{"formula": "As3Cd2RbZn2", "sg": "P-4m2", "xc": "HSE06", "theoretical band gap [eV]": 1.01}
{"formula": "Br3F", "sg": "Cmc21", "case": "at 4 GPa", "xc": "HSE06+D3", "theoretical band gap [eV]": 2.47}
{"formula": "ZrNbSe3Te", "sg": "Pm", "xc": "HSE06", "theoretical band gap [eV]": 0.00}
{"formula": "Hg2Pb2SSe3", "sg": "P3m1", "xc": "HSE06", "theoretical band gap [eV]": 1.02}
{"formula": "CuMnRbTe2", "sg": "I-4m2", "case": "+2.4% uniaxial strain along [001]", "xc": "HSE06", "theoretical band gap [eV]": 1.76}
{"formula": "Nb2Sn2S7Se", "sg": "P3m1", "case": "at 1 GPa", "xc": "HSE06", "theoretical band gap [eV]": 0.00}
{"formula": "Bi2ClS4Y", "sg": "C2/m", "xc": "r2SCAN", "theoretical band gap [eV]": 2.07}
{"formula": "Cu4Cd2SnSiS2Se6", "sg": "Cm", "case": "+3% uniaxial strain along [001], other dimensions held", "xc": "r²SCAN0", "theoretical band gap [eV]": 2.01}
{"formula": "As2BiLa4Sb", "sg": "P2/m", "xc": "HSE06", "theoretical band gap [eV]": 0.00}
{"formula": "Ba3Lu2O6", "sg": "I4/mmm", "xc": "HSE06", "theoretical band gap [eV]": 3.89}
{"formula": "BaCuH6Ti", "sg": "F-43m", "case": "+0.5% uniaxial strain along [111]", "xc": "PBEsol", "theoretical band gap [eV]": 0.00}
{"formula": "Ge4Ni3PtRh4", "sg": "P-43m", "case": "at 9 GPa", "xc": "r2SCAN", "theoretical band gap [eV]": 0.00}
{"formula": "F6K2W", "sg": "P-62m", "xc": "PBEsol+U", "theoretical band gap [eV]": 0.00}
{"formula": "LuBiC3N6", "sg": "R3", "case": "+2% biaxial strain in the (0001) plane", "xc": "HSE06", "theoretical band gap [eV]": 4.03}
{"formula": "Ag2Se2SiTe2Zn", "sg": "C2", "case": "+2% uniaxial strain along [100]", "xc": "B3PW91", "theoretical band gap [eV]": 1.48}
{"formula": "CdMg2Se4Sn", "sg": "C2/m", "xc": "GW (G0W0@r²SCAN)", "theoretical band gap [eV]": 0.98}